Simulation summary

- MgCoGe in P4/nmm, tetragonal, (100) slab, 13.4-Å-thick slab: PBEsol electronic density of states near the Fermi level (within about 0.2 eV) 0.776 states/eV per atom
- VCo3Ga2 in P4/mmm, tetragonal: vdW-DF2 electronic density of states near the Fermi level (within about 0.2 eV) 0.723 states/eV per atom
- PtPd2Au in R-3m, (10-10) surface, 8.0 Å film: PBEsol electronic density of states near the Fermi level (within about 0.2 eV) 1.499 states/eV per atom
- Co3Al4 in R-3m: LDA electronic density of states near the Fermi level (within about 0.2 eV) 0.698 states/eV per atom
- Ta8Ru in I4/mmm, tetragonal, (110) slab, 13.8-Å-thick slab: rev-vdW-DF2 electronic density of states near the Fermi level (within about 0.2 eV) 1.049 states/eV per atom
- IrPt2 in P-3m1, trigonal, (10-10) slab, 7.2-Å-thick slab: r2SCAN+SOC (remark: doubtful) electronic density of states near the Fermi level (within about 0.2 eV) 1.242 states/eV per atom
- CaTaN2 in R-3m, rhombohedral, (10-10) slab, 5.4-Å-thick slab: TASK electronic density of states near the Fermi level (within about 0.2 eV) 0.256 states/eV per atom
- Ni6Cu3Sn2Sb in P-3m1, (10-10) surface, 7.2 Å film: r2SCAN (remark: doubtful) electronic density of states near the Fermi level (within about 0.2 eV) 0.683 states/eV per atom
- Nb7Fe6 in R-3m, rhombohedral, (10-11) slab, 12.6-Å-thick slab: N12 electronic density of states near the Fermi level (within about 0.2 eV) 1.486 states/eV per atom, spin polarization around the Fermi energy -17.31 %, maximum local spin moment 2.247 Bohr magnetons
- PdTeSe in P21/m, monoclinic, (010) slab, 11.7-Å-thick slab: r2SCAN electronic density of states near the Fermi level (within about 0.2 eV) 0.452 states/eV per atom
- Nb5Fe in Cmmm, orthorhombic: MS-B86bl electronic density of states near the Fermi level (within about 0.2 eV) 0.850 states/eV per atom, spin polarization around the Fermi energy 5.82 %, maximum local spin moment 1.205 Bohr magnetons
- TaCoNi in I4mm, tetragonal: PBEsol+SOC electronic density of states near the Fermi level (within about 0.2 eV) 0.860 states/eV per atom, maximum local spin moment 0.448 Bohr magnetons, maximum on-site orbital magnetic moment (absolute value) 0.021 Bohr magnetons
- YScPt2 in Fm-3m, cubic, (110) slab, 7.1-Å-thick slab: PBEsol electronic density of states near the Fermi level (within about 0.2 eV) 0.662 states/eV per atom
- VCr in Cmmm, orthorhombic, (010) slab, 10.4-Å-thick slab: LDA (VWN) electronic density of states near the Fermi level (within about 0.2 eV) 0.990 states/eV per atom
- TiNi2Ga in P4/mmm, tetragonal, (110) slab, 6.4-Å-thick slab: PBEsol (remark: doubtful) electronic density of states near the Fermi level (within about 0.2 eV) 0.882 states/eV per atom
- LaZnNiGe2 in I-4m2: r2SCAN+rVV10 electronic density of states near the Fermi level (within about 0.2 eV) 0.281 states/eV per atom
- CaTi2Ga4 in I4/mmm, tetragonal, (100) slab, 10.2-Å-thick slab: SCAN+rVV10 electronic density of states near the Fermi level (within about 0.2 eV) 0.732 states/eV per atom
- MgIn6Sn2 in P-3m1, trigonal, (11-20) slab, 10.3-Å-thick slab: PBEsol (remark: doubtful) electronic density of states near the Fermi level (within about 0.2 eV) 0.374 states/eV per atom
- HfTiTaPd in P4mm, tetragonal: LDA electronic density of states near the Fermi level (within about 0.2 eV) 0.882 states/eV per atom, mean magnitude of the group velocity on the Fermi surface 3.842 10⁵ m/s
- V2ZnN in R-3m, rhombohedral, (11-20) slab, 8.6-Å-thick slab: SG4 electronic density of states near the Fermi level (within about 0.2 eV) 0.729 states/eV per atom
- RuTlOCl4 in C2/m, monoclinic, isolated sheet, layer number N = 1: HSE06 (remark: doubtful) electronic density of states near the Fermi level (within about 0.2 eV) 0.388 states/eV per atom
- FePdP in P4/nmm, (100) surface, 5.4 Å film: r2SCAN electronic density of states near the Fermi level (within about 0.2 eV) 0.545 states/eV per atom, spin polarization around the Fermi energy -16.19 %, maximum local spin moment 2.591 Bohr magnetons
- RuIr5 in Cmmm, orthorhombic, (100) slab, 7.6-Å-thick slab: r2SCAN+SOC electronic density of states near the Fermi level (within about 0.2 eV) 1.246 states/eV per atom
- BaMnP in P4/nmm, tetragonal, (100) slab, 3.8-Å-thick slab: r2SCAN electronic density of states near the Fermi level (within about 0.2 eV) 0.705 states/eV per atom, maximum local spin moment 2.988 Bohr magnetons